formula & space group & case & method & result & lab value \\
\hline
ScGaN2 & R-3m & - & PBEsol & computed band-gap energy 1.39 eV & - \\
CuPt-ordered InGaP2 & R3m & - & r2SCAN & V/N 22.9 Å3/atom & - \\
ordered Sn0.5Ge0.25Si0.25 & P-4m2 & uniaxially strained by +3% along [001] & r2SCAN & V/N 28.3 Å3/atom & - \\
ordered Sc0.5Al0.5N & P4/nmm & biaxial ε∥ = +2.4%, (001) plane & r2SCAN & unit-cell edge length a 3.155 angstrom; unit-cell parameter c 8.317 angstrom; ρ_calc 4.009 g/cm3; average nearest-neighbor distance ⟨dNN⟩ 1.979 angstrom; shortest center-to-vertex distance in the Sc coordination polyhedron 2.103 angstrom; distance from Sc to its farthest first-shell neighbor 2.303 angstrom & - \\
rock-salt HfN & Fm-3m & +0.8% uniaxial strain along [110] & PET-OMat-S (machine-learned potential) & strain energy per atom 0.723 meV per atom; longitudinal stress in uniaxial tension (+) or compression (−) 2.425 GPa & - \\
ordered Ga0.5Al0.5N & P4/mmm & uniaxially strained by -1% along [001] & optB88-vdW & V/N 9.1 Å3/atom & - \\
9R Li & - & - & PBEsol & ρph(300 K) in the ab plane 10.33 μΩ·cm; phonon-induced electrical resistivity in the c direction at 300 K 10.05 μΩ·cm; electron-phonon coupling constant λ 0.385; electronic mean free path at T = 300 K 10.09 nm & Li (Im-3m): resistivity 9.35 μΩ cm (298 K), resistivity 8.47 μΩ cm (273 K); Li (phase not stated): electron–phonon coupling constant 0.45 (point-contact (transport-like) lambda, free-electron model, point-contact spectroscopy) \\
Bi2Ca3 & P-3m1 & - & PET-OMAD-S (machine-learned potential) & bulk modulus K 32 GPa & - \\